formula	symmetry	case	functional	remark	result
trigonal Al1 Ga2 P3	P3m1	neutral interstitial Al, 24-atom simulation cell, with respect to the elemental phases	DFT (LDA)	doubtful	formation energy 2.89 eV
TaNbC2	C2/m	-	SevenNet-l3i5 (machine-learned potential)	-	lowest optical phonon at the zone centre (negative if imaginary) 80.63 cm⁻¹
Ge2CO2	I-4m2	-	PBE+D3(BJ)	-	shear modulus (Hill average) 51.02 GPa; Young's modulus (Hill average) 121.7 GPa; elastic constant C11 318.5 GPa; elastic constant C12 4.97 GPa; elastic constant C13 33.28 GPa
tetragonal Cs2 F1 I1	P4/mbm	(100) surface, d_slab = 8.7 Å	DFT-HSE06	-	electron affinity 0.78 eV
S1 Sb6 Se4 Te4	-	Si on the Sb site (site 3 of 4) in a sheet, dopant: Si, 16.7%	PBEsol+D3	-	calculated widest gap near the Fermi level 0.248 eV; calculated gap between filled and empty levels 0.000 eV
monoclinic Ge1 Hf1 N8 Si4	Pm	-	MS2	doubtful: it includes the strain energy of another functional's geometry	formation energy -0.97 eV/atom
monoclinic Hf1 S1 Se1	C2/m	-	HSE06@PBE	-	calculated smallest direct gap 1.437 eV
rhombohedral As1 B1 Ga1 Sb1	R3m	neutral Sb on the Ga site, 28-atom simulation cell, with respect to the elemental phases	MACE-MPA-0 (machine-learned potential)	-	formation energy 1.23 eV
MoTe2	-	Bi substituting for Te in a sheet, 1 in 24	DFT-PBEsol	-	lattice constant a 3.482 Å; height between the outermost atoms 3.891 Å; mean distance from the doped site to its 3 nearest neighbours 2.862 Å; change in area per atom -0.574 %
monoclinic Si3 Sn1	C2/m	(100) surface, H-terminated 9.9 Å slab	AM05	-	calculated smallest direct gap 1.014 eV
lautite (CuAsS)	Pnma	P on the S site, 1 out of 8	r2SCAN+SOC	-	density of states within about 0.4 eV of the Fermi level 0.148 states/eV per atom
HfVS4	P2/m	sheet, 2 layers	PBE+D3(BJ)	-	cleavage energy 0.52 J/m2
Mo (molybdenum)	-	(001) surface, d_slab = 11.0 Å	SCAN	-	density of states within about 0.2 eV of the Fermi level 0.918 states/eV per atom
rhombohedral Br2 Cs3 I2 Rb1	R-3m	-	PBEsol0	-	calculated smallest direct gap 5.516 eV
monoclinic Re1 S4 W1	Cm	nanosheet, N = 2 layers	optB88-vdW	-	density of states within about 0.2 eV of the Fermi level 0.499 states/eV per atom
rhombohedral B1 In1 P2	R3m	(11-20) surface, d_slab = 5.4 Å	r2SCAN+rVV10	doubtful: it includes the strain energy of another functional's geometry	surface energy 0.37 J/m2